compound & space group & theory & magnetic moment [μ_B/atom] \\
\hline
Au1 Ge1 Sc1 & P6$_3$mc & LDA & 0.00 \\
rock salt CaSe & Fm-3m & r2SCAN+rVV10 & 0.00 \\
Ac2 C2 Te1 & C2/c & r2SCAN & 0.00 \\
Ba1 N2 Ti1 & P4/nmm & r2SCAN & 0.00 \\